DFT results

compound, symmetry, case, method, result
hexagonal AlGa₄Sr, "P6/mmm, No. 191", at the lattice parameters of SrMgGa₄, PBEsol, "N(E) within ~0.2 eV of EF 0.339 states/eV per atom; orientationally averaged unscreened plasma frequency 6.543 eV; in-plane Drude plasma frequency 7.401 eV; Drude plasma energy ħω_p along the c axis 4.348 eV; product of resistivity and electron mean free path, averaged over directions 12.01 10⁻¹⁶ Ω m²; product of resistivity and electron mean free path in the ab plane 9.818 10⁻¹⁶ Ω m²"
tetragonal HfN₄Nb₃, "I4/mmm, No. 139", -, r2SCAN, N(E) within ~0.2 eV of EF 0.462 states/eV per atom
cubic Ca₃InO, "Pm3̄m, No. 221", -, HSE06, N(E) within ~0.2 eV of EF 0.510 states/eV per atom
hcp Cd, -, -, r2SCAN, "N(E) within ~0.2 eV of EF 0.259 states/eV per atom; orientationally averaged unscreened plasma frequency 7.857 eV; in-plane Drude plasma frequency 7.676 eV; Drude plasma energy ħω_p along the c axis 8.208 eV; product of resistivity and electron mean free path, averaged over directions 12.65 10⁻¹⁶ Ω m²; product of resistivity and electron mean free path in the ab plane 12.83 10⁻¹⁶ Ω m²"